CuSi2P3 [Imm2], -2% biaxial strain in the (100) plane / DFT-PBEsol / total energy per atom referenced to zero strain 9.509 meV/atom / average in-plane normal stress (+ tensile, − compressive) -4.279 GPa
CdGa4P4Se [R3m, rhombohedral], +1.8% shear strain between [1-100] and [11-20] / DFT-r2SCAN / total energy per atom referenced to zero strain 1.100 meV/atom / shear stress component 0.904 GPa
MgZr3 [I4/mmm, tetragonal], +1.5% biaxial strain in the (001) plane / r²SCAN+D3(BJ) / total energy per atom referenced to zero strain 4.302 meV/atom / average in-plane normal stress (+ tensile, − compressive) 2.076 GPa
Ga2PSb [R3m], -1.2% biaxial strain in the (0001) plane / DFT-PBEsol / total energy per atom referenced to zero strain 3.157 meV/atom / average in-plane normal stress (+ tensile, − compressive) -1.777 GPa
In2Al2N3P [Cm, monoclinic], +0.5% uniaxial strain along [001] / r²SCAN+D3(BJ)-ATM / total energy per atom referenced to zero strain 0.200 meV/atom / tension-positive uniaxial stress 0.855 GPa
Ga2BAs3 [I-4m2, tetragonal], +1.5% biaxial strain in the (001) plane / PET-MAD-S 1.6+D3(BJ) (machine-learned potential) / total energy per atom referenced to zero strain 4.089 meV/atom / average in-plane normal stress (+ tensile, − compressive) 2.215 GPa
Li2BaTiO4 [I-42m, tetragonal], +0.75% uniaxial strain along [001] / PET-OMAD-S (machine-learned potential) / total energy per atom referenced to zero strain 0.153 meV/atom / tension-positive uniaxial stress 0.503 GPa
silver aluminium diselenide [P-4m2, tetragonal], -1.2% biaxial strain in the (001) plane / MACE-MPA-0+D3(BJ) (machine-learned potential) / total energy per atom referenced to zero strain 1.219 meV/atom / average in-plane normal stress (+ tensile, − compressive) -0.678 GPa
wurtzite zinc telluride [P6_3mc, hexagonal], +1.12% shear strain between [1-100] and [11-20] / DFT-r2SCAN / total energy per atom referenced to zero strain 0.272 meV/atom / shear stress component 0.276 GPa
RuAsTe [P2_1/c, monoclinic], +3.6% shear strain between [100] and [010] / DFT-PBEsol / total energy per atom referenced to zero strain 8.257 meV/atom / shear stress component 3.768 GPa
Mg2SiO4 [Fd-3m], -3.6% biaxial strain in the (001) plane, other dimensions held / optPBE-vdW / total energy per atom referenced to zero strain 37.81 meV/atom / average in-plane normal stress (+ tensile, − compressive) -18.57 GPa
V2SiO5 [I4_1/amd, tetragonal], -4.5% uniaxial strain along [001] / MACE-MPA-0 (machine-learned potential) / total energy per atom referenced to zero strain 11.50 meV/atom / tension-positive uniaxial stress -6.922 GPa
Ca3AlO [Pm-3m, cubic], -1% uniaxial strain along [110] / DFT (LDA) (remark: doubtful: the k-mesh, or the interpolation on it, may be too coarse) / total energy per atom referenced to zero strain 0.677 meV/atom / tension-positive uniaxial stress -0.915 GPa
Pb2AlNbO6 [Fm-3m, cubic], +2.4% shear strain between [001] and [110] / DFT-PBEsol / total energy per atom referenced to zero strain 2.315 meV/atom / shear stress component 2.581 GPa
Si5C3 [I-42m, tetragonal], +1.5% uniaxial strain along [001] / SevenNet-l3i5 (machine-learned potential) / total energy per atom referenced to zero strain 1.279 meV/atom / tension-positive uniaxial stress 2.177 GPa
WMoO6 [R3m, rhombohedral], +2% uniaxial strain along [0001] / mBEEF / total energy per atom referenced to zero strain 2.114 meV/atom / tension-positive uniaxial stress 2.679 GPa
Sr2ZrTiO6 [C2/m], +0.8% biaxial strain in the (001) plane / r²SCAN+D3(BJ)-ATM / total energy per atom referenced to zero strain 1.608 meV/atom / average in-plane normal stress (+ tensile, − compressive) 2.492 GPa
bismuth sulphide [R-3c, rhombohedral], +0.8% uniaxial strain along [0001] / DFT-r2SCAN / total energy per atom referenced to zero strain 0.151 meV/atom / tension-positive uniaxial stress 0.215 GPa
Ga2InAsSb2 [Imm2, orthorhombic], +3% uniaxial strain along [001] / DFT-PBEsol / total energy per atom referenced to zero strain 4.437 meV/atom / tension-positive uniaxial stress 1.713 GPa
InVO4 [Cmcm], -0.75% biaxial strain in the (100) plane / DFT-PBEsol / total energy per atom referenced to zero strain 0.533 meV/atom / average in-plane normal stress (+ tensile, − compressive) -0.842 GPa
GeSi7 [I-42m], +1% biaxial strain in the (001) plane / DFT-r2SCAN / total energy per atom referenced to zero strain 2.229 meV/atom / average in-plane normal stress (+ tensile, − compressive) 1.758 GPa
MgCdZn2S4 [P-42m], +2% biaxial strain in the (001) plane / PET-OMAD-S (machine-learned potential) / total energy per atom referenced to zero strain 3.452 meV/atom / average in-plane normal stress (+ tensile, − compressive) 1.280 GPa
Ba2LaTaO6 [C2/m, monoclinic], -1% biaxial strain in the (001) plane / DFT-PBEsol / total energy per atom referenced to zero strain 1.722 meV/atom / average in-plane normal stress (+ tensile, − compressive) -1.753 GPa
rock-salt cadmium monosulfide, +3% biaxial strain in the (111) plane / DFT-r2SCAN / total energy per atom referenced to zero strain 14.17 meV/atom / average in-plane normal stress (+ tensile, − compressive) 3.827 GPa